Computed values

At the DFT-PBE level, rock-salt MgS [Fm-3m] (remark: doubtful: the result may have an error that comes from the set-up or the analysis) shows a mean electron effective mass of 0.35 electron masses. According to DFT-r2SCAN, Na2SrPbS4 [I-42m] (remark: doubtful) has a mean electron effective mass of 0.86 electron masses. At the DFT-r2SCAN level, Sc2In3AlN6 [Pm] (+2% [100] uniaxial strain, lateral dimensions fixed) shows a mean electron effective mass of 0.27 electron masses. According to DFT-PBE, cubic double perovskite Sr2CdWO6 [Fm-3m] has a mean electron effective mass of 2.01 electron masses. According to DFT-r2SCAN, Cd3Al2SnO8 [Cm] has a mean electron effective mass of 0.27 electron masses. According to revPBE, a 2D form of In5GaTe2Se4 (in-plane strain: -1.5%, biaxial) has a mean electron effective mass of 0.19 electron masses. At the DFT-PBEsol level, HfSi3O8 [P3] shows a mean electron effective mass of 0.62 electron masses. At the DFT-PBE level, TiO2 [Fd-3m] shows a mean electron effective mass of 0.94 electron masses. Experiment gives TiO2 (anatase, I41/amd) an electron mass of 1 m_e (single crystal). At the DFT-r2SCAN level, ordered In0.5GaAl0.5O3 [R3] shows a mean electron effective mass of 0.27 electron masses. According to DFT-PBE, Ca2OF2 [Cmmm] has a mean electron effective mass of 0.63 electron masses. At the PBE+D3 level, LaBiIn2O6 [P-3m1] ((0001) in-plane biaxial strain of -2.4%) shows a mean electron effective mass of 0.49 electron masses. At the DFT-r2SCAN level, cubic CsGeI3 [Pm-3m] shows a mean electron effective mass of 0.10 electron masses. According to DFT-PBE, Pb3ZrTi2O9 [P4mm] ((001) in-plane biaxial strain of -0.75%) has a mean electron effective mass of 0.98 electron masses. At the PBE+D3 level, Sn3S5Se [P3m1] (under uniaxial strain of +1% in the [11-20] direction) shows a mean electron effective mass of 0.39 electron masses. At the DFT-r2SCAN level, AgInCl4 [C2/m] shows a mean electron effective mass of 0.50 electron masses. According to DFT-r2SCAN, CsLiMoS4 [F-43m] has a mean electron effective mass of 3.15 electron masses. According to PBE+D3(BJ), ordered Cd0.5Hg0.5I2 [P-4m2] has a mean electron effective mass of 0.23 electron masses. At the DFT-PBE level, Li2CdMn3O8 [R-3m] (remark: doubtful) shows a mean electron effective mass of 1.70 electron masses. At the DFT-r2SCAN level, ordered In1.5Al0.5O3 [R3] shows a mean electron effective mass of 0.24 electron masses. According to DFT-PBEsol, TiC2O6 [C222] has a mean electron effective mass of 1.87 electron masses. At the DFT-PBEsol level, B2PN [P-4m2] (remark: doubtful: the gap is so narrow that the bands may be inverted) shows a mean electron effective mass of 0.23 electron masses. At the DFT-PBEsol level, Zr2SnSiO8 [I-4m2] shows a mean electron effective mass of 0.73 electron masses. At the mBJ level, Li2HfWO6 [R3] (with the lattice vectors of Li2TiWO6) (remark: doubtful) shows a mean electron effective mass of 2.10 electron masses. According to r2SCAN+D3(BJ), Cs2GeF6 (cesium hexafluorogermanate) [Fm-3m] has a mean electron effective mass of 0.62 electron masses.